Calculated properties

- thermal ALD of MoSi2 on Si-terminated hexagonal MoSi2(10-11) from Mo((CH3)3CN)2(N(CH3)2)2, then SiH3Cl, doses: 10 Pa for 2 s then 100 Pa for 10 s, with 5 s purges: a mean-field microkinetic model on rev-vdW-DF2 (worse than guessing on published processes) (remark: this model missed its lab check; growth from the precursor alone may be false; the model has no sink for the precursor's carbon, so any that stays limits growth; some by-products' volatility is assumed; saturation is unsure, as dense layers rebuild the surface; no growth of MoSi2, with solid Si3N4 favoured; that may be false, as this functional puts deposition too far uphill) net Mo growth per cycle (100 °C) 0.0055 atoms/nm², net Si growth per cycle (100 °C) 0.00 atoms/nm²
- thermal Mo ALD (Mo(N(CH3)2)4 + H2O) on Mo(111), doses: 10 Pa for 2 s then 100 Pa for 10 s, with 5 s purges: a mean-field microkinetic model on RPBE//rev-vdW-DF2 (worse than guessing on published processes) (remark: this model missed its lab check; the model has no sink for the precursor's carbon, so any that stays limits growth; saturation is unsure, as dense layers rebuild the surface; no growth of Mo, with solid Mo4O11 favoured; that may be false, as this functional puts deposition too far uphill) net Mo growth per cycle (100 °C) 0.00 atoms/nm², net Mo growth per cycle (200 °C) 0.00 atoms/nm², net Mo growth per cycle (300 °C) 0.011 atoms/nm², net Mo growth per cycle (400 °C) 0.065 atoms/nm²